DFT results

Na3AuIn2 (space group Fd-3m)
functional: r2SCAN
G-modulus: 14.5 GPa
tensile modulus: 37.5 GPa
Poisson's ratio: 0.29
mass per unit volume: 5.34 g/cm^3
B: 29.6 GPa
elastic anisotropy index Aᵁ: 0.00

NH₄BePO₄ (ammonium beryllium phosphate) (space group #33)
functional: r2SCAN
G-modulus: 39.2 GPa
tensile modulus: 98.7 GPa
Poisson's ratio: 0.26
mass per unit volume: 2.19 g/cm^3
B: 68.2 GPa
elastic anisotropy index Aᵁ: 0.87

CuErBaSe₃ (space group #63)
functional: r²SCAN+rVV10
G-modulus: 30.8 GPa
tensile modulus: 78.0 GPa
Poisson's ratio: 0.26
mass per unit volume: 6.69 g/cm^3
B: 54.7 GPa
elastic anisotropy index Aᵁ: 0.84

ScCu5Al2 (space group P4/mmm)
functional: r2SCAN
G-modulus: 57.0 GPa
tensile modulus: 149 GPa
Poisson's ratio: 0.30
mass per unit volume: 6.40 g/cm^3
B: 127 GPa
elastic anisotropy index Aᵁ: 2.2

ZnFe₃Nb₂ (space group #166)
functional: r2SCAN
G-modulus: 88.1 GPa
tensile modulus: 225 GPa
Poisson's ratio: 0.28
mass per unit volume: 8.40 g/cm^3
B: 168 GPa
elastic anisotropy index Aᵁ: 0.30

VBaP (space group #129)
functional: r²SCAN+rVV10
G-modulus: 13.7 GPa
tensile modulus: 36.1 GPa
Poisson's ratio: 0.32
mass per unit volume: 4.55 g/cm^3
B: 32.4 GPa
elastic anisotropy index Aᵁ: 7.9

Al₃Bi₅Br₁₂ (space group #167)
functional: r²SCAN+rVV10
G-modulus: 5.4 GPa
tensile modulus: 14.7 GPa
Poisson's ratio: 0.37
mass per unit volume: 5.17 g/cm^3
B: 19.1 GPa
elastic anisotropy index Aᵁ: 0.80

Zr₅YO₁₂ (space group #1)
functional: r2SCAN
G-modulus: 83.1 GPa
tensile modulus: 218 GPa
Poisson's ratio: 0.32
mass per unit volume: 5.77 g/cm^3
B: 193 GPa
elastic anisotropy index Aᵁ: 0.65